Calculated properties

According to rev-vdW-DF2, Zn(C2H5)2 adsorbed on a (110) molybdenum surface already carrying 2.3 acetylacetonate groups per square nanometer (1.75 nm² cell, acac: acetylacetonate) (remark: this method missed its lab check on clean surfaces; it may split as it lands; the layer has a lower arrangement that the search missed) has a ΔE_ads (negative for stable adsorption) of -1.17 eV.